DFT results

DFT-HSE06 gives the point defect Sn_La in hexagonal La2O3 in P-3m1, no. 164 (charge -2, spin 1/2, about C1 symmetry, nucleus: La with 7 O at 2.34 to 3.04 Å, 3.67 Å from the atom with the most spin) (remark: this charge is never the stable one; the isotropic part lacks core polarization) an isotropic ¹³⁹La hyperfine coupling a of 19.6 MHz and an axial ¹³⁹La hyperfine coupling b (A∥ = a + 2b) of 4.75 MHz.